Simulation summary

With HSE06, we obtain for PdTl2F3Br (Amm2) an atomic volume of 24 Å³ per atom. With WC, we obtain for Tl2GeClBr3 (Immm) a conduction-band effective mass of 0.14 m₀.